DFT results

| compound | space group | theory | result |
|---|---|---|---|
| Sr2Cu4AuGe3 | P-4m2, tetragonal | r2SCAN meta-GGA | unscreened plasma energy of free electrons 4.60 eV; least unscreened plasma energy over polarisations 2.61 eV; lowest plasmon 13.11 eV; plasmonic quality −ε1/ε2 at 633 nm 0.70; sunlight absorbed by an opaque piece 36 %; daylight through a 10 nm film 37 % |
| Pd2Te3 | Cmcm | r2SCAN+rVV10 | volume 28.0 Å³/atom |
| GaSn2Sb | I-42d, tetragonal | HSE06 hybrid DFT | theoretical band gap with spin-orbit coupling 0.00 eV |
| AlCr3O6 | P-3m1, trigonal | r2SCAN+U | mean Bader basin volume (Al) 3.8 Å³; mean Bader basin volume (Cr) 7.6 Å³; mean Bader basin volume (O) 12.8 Å³ |
| KNpPuCl6 | P-31c, trigonal | r2SCAN+rVV10 shifted to the HSE06 gap | refractive index at 589 nm (across c) 1.72; refractive index at 589 nm (along c) 1.79 |
| AmV2O5 | Pmmn, orthorhombic | HSE06 hybrid DFT | sizes of the largest moments within atomic spheres (Am) 5.61 μB; sizes of the largest moments within atomic spheres (V) 1.03 μB |
| YCu2Sb2 | Cmcm, orthorhombic | r2SCAN meta-GGA | mean Bader charge (Y) 1.68 e; mean Bader charge (Cu) -0.10 e; mean Bader charge (Sb) -0.74 e |
| Na3Nd2YS6 | C2/m, monoclinic | r2SCAN meta-GGA | electron density of states mass 1.4 m_e; effective density of conduction states at 300 K 4e+19 per cm³; distance to the next conduction band 0.38 eV; hole mass 1.4 m_e; hole density of states mass 4.5 m_e; effective density of valence states at 300 K 2.4e+20 per cm³ |